First-principles data

cubic InNiRhHg (F-43m) / WC / DOS within ~0.2 eV of EF 0.636 states/eV per atom / average vF 4.511 10⁵ m/s
orthorhombic GeNb3C3Sn (Amm2) / HISS / DOS within ~0.2 eV of EF 0.228 states/eV per atom
orthorhombic CoSi (Pnma), -0.5% uniaxial strain parallel to [010] / DFT (LDA) / DOS within ~0.2 eV of EF 0.565 states/eV per atom / energy relative to the unstrained structure 0.123 meV per atom / σ_uniaxial (tensile > 0) -0.562 GPa
orthorhombic AuCa2 (Cmce), +1% uniaxial strain parallel to [100] / r2SCAN+SOC / DOS within ~0.2 eV of EF 0.767 states/eV per atom